Formula	Symmetry	System	Functional	Remark	Result
β-Si3N4(10-10) with 3.0 HF/nm² adsorbed on the bare surface	-	surface unit cell of 1.32 nm²	r2SCAN+rVV10	a rebuilt layer, which a real surface needn't reach	mean Bader charge per added fluorine atom bonded to 1 Si -0.87 e; mean F-Si bond distance for added F coordinated to 1 Si 1.585 Å
IrAl	Pm-3m, #221	slip along [001] on the (110) plane, ε∥ = −2% (biaxial, in-plane, tension positive)	LDA on r2SCAN geometries	not checked against measurements; the true top may lie between two points	unstable stacking energy, atoms relaxed laterally as well as along the fault normal 692 mJ/m²
α-cristobalite SiO2(101) with 4.9 single silanols per nm²	-	etch step (*O)3SiBr + HCl(g) → (*O)3SiCl + HBr(g) (HCl replacing Br), 1.63 nm² cell	RPBE//r2SCAN+rVV10	r2SCAN+rVV10 missed its lab check on barriers	activation energy from the adsorbed state 1.99 eV; ΔETS vs. isolated reactants 1.86 eV; ΔE‡_rev (adsorbed products → TS) 1.96 eV
diamond cubic Si	Fd-3m, #227	(As_Si–F_i) defect complex, charge +1, spin 1/2, about Cs symmetry, nucleus: As with 4 Si at 2.39 to 2.42 Å, part of the defect, 2.4 Å from the atom with the most spin	HSE06	this charge is never the stable one; probably depends on the cell's size	arsenic-75 quadrupolar coupling constant CQ -32.9 MHz; EFG asymmetry parameter η 0.57; spin density integrated over the atom's Voronoi cell 0.049 electrons; s-projected spin magnetization within the atom's PAW sphere 0.020 electrons; p contribution to the site's PAW-sphere spin magnetisation 0.005 electrons; atomic d spin population ρd (PAW sphere) 0.004 electrons
gas-phase dissociative electron attachment e⁻ + PHMe → PH + CH3⁻	-	-	ωB97M-V//ωB97X-D3(BJ)	not checked against measurements	thermochemical threshold Eth(0 K) 2.87 eV
Rh_6 cluster on the clean W-terminated WC(0001) surface	-	non-reacted adsorption configuration	RPBE	the same calculation in r2SCAN+rVV10 missed its lab check; a larger cell may hold a lower, longer shape	energy of the heaped or upright form less the flat-lying form 2.34 eV
amorphous In-Ga-Zn-O (In:Ga:Zn = 2:2:1)	-	Zn atom (bonded to 4 O at 1.92 to 2.07 Å), pristine, quenched model 1	r2SCAN with semicore states	such values missed their lab check; a learned potential made the glass	C_Q(⁶⁷Zn) 18.5 MHz
(0001) face of ruthenium with 25% of its hcp hollows filled by oxygen in a 2×2 superstructure	-	surface Ru atom (bonded to O and 9 Ru, and to C of the adsorbate; 1.1 Å below the adsorbate-free surface's top heavy atom) beside reacted CF2 (split into CF (on Ru) and F (on Ru)), 0.99 nm⁻² coverage	r2SCAN on r2SCAN+rVV10 geometries	other products may be lower	ground-state Bader charge of Ru 0.33 e; Bader charge on core-ionised Ru, counting the hole's positive charge -0.01 e
reduced-density amorphous InGaZnO4 (ρ = 5.24 g cm⁻³)	-	In atom (bonded to 5 O; 3.01 Å from the defect) at interstitial H (charge +1; as a hydroxyl; nearest metals Ga at 2.5 Å, Zn at 2.7 Å, In at 2.9 Å, Ga at 3.0 Å and In at 3.0 Å)	r²SCAN	such values missed their lab check, which had only other elements; a learned potential made the glass	¹¹⁵In nuclear quadrupole coupling constant (C_Q) -159 MHz; EFG asymmetry parameter η 0.79
tBuOH adsorbed on bare Ge(100), with buckled dimers (p(2×2))	-	0.78 intact molecules per nm²	r2SCAN+rVV10	-	shortest bond from adsorbate O to surface Ge 2.12 Å; largest change in carbon-oxygen bond length on adsorption 0.055 Å; largest Δr(C–C) upon adsorption -0.010 Å
Si0.5Ge0.5(100)-2×1 with 1 ML of H (one on every dimer atom)	-	N atom (in N2, which has no bond to the surface; bonded to N; one of 2 alike) of reacted N2O (split into N2 (with no bond to the surface) and O (on Si)), 0.82 nm⁻² coverage	r2SCAN ΔSCF on r2SCAN+rVV10 geometries	not checked against measurements; one random arrangement of the alloy; other products may be lower; less sure, as electrons probably drifted into a level that the hole pulls down; a charge-transfer final state, so the main line may lie higher	N 1s core-level shift with respect to N bound to another N in gaseous N2O -2.73 eV; ΔBE_final-state(N 1s) relative to N bonded to N in N2O(g) -2.83 eV
Mg and V co-doped wurtzite AlN (25% and 12.5% of cation sites, respectively)	-	fully relaxed Al30Mg12V6N48 supercell, one special quasi-random structure	r2SCAN+rVV10	-	mean Bader charge on Al atoms 2.49 e; mean Bader charge on V atoms 2.00 e; mean Bader charge on Mg atoms 1.69 e; mean Bader charge on N atoms -2.23 e
a free-standing (112) film of 4 cation layers cut from anatase (I41/amd) TiO2	-	bare	r2SCAN+rVV10	not checked against measurements	surface stress f along the 5.34 Å cell axis (f > 0 for tension) -1.41 N/m; surface stress in the in-plane direction orthogonal to the 5.34 Å edge of the surface cell (positive values tensile) -0.04 N/m; magnitude of the surface shear stress along the 5.34 Å cell edge 0.00 N/m
P-doped Ge (Fd-3m, 8.1×10²⁰ cm⁻³, 1.85 at.% substitutional P)	-	periodic dopants in charge state q = 0, undoped lattice parameters from r2SCAN, w/o SOC, CB edge taken as Ec(L)	LAK on r2SCAN geometries	the same calculation in HSE06 missed its lab check; the sampled k-points may miss some valleys	m*_opt (electrons) 0.197 m₀; unscreened free-carrier plasma energy 2.38 eV
HfF4(-111)	-	ligand transfer F* + Hhfac → hfac* + HF, which hands hfac to a top Hf atom (originally bonded to 6 F), 1.78 nm² cell	rev-vdW-DF2//r2SCAN+rVV10	not checked against measurements	E_ads of the reactant prior to reaction (more negative = stronger binding) -0.79 eV; energy of reaction between the separated reactants and the separated products -0.36 eV; ΔE_rxn (separated reactants → adsorbed products, before desorption) -0.80 eV; E_des(product) 0.44 eV
CaIr2Ge2	I4/mmm, #139	cell and coordinates from the r²SCAN meta-GGA	LAK + Boltzmann transport with a constant relaxation time	the same calculation in r2SCAN missed its lab check on Hall coefficients for a constant mean free path	ordinary RH at 295 K (H ∥ a, low-field limit, negative if electron-like) 3.73 ×10⁻¹⁰ m³/C; low-field ordinary RH (295 K, H ∥ c) -0.692 ×10⁻¹⁰ m³/C; ordinary Hall effect (OHE) coefficient averaged over orientations at 295 K (weak field, negative for electrons) 2.26 ×10⁻¹⁰ m³/C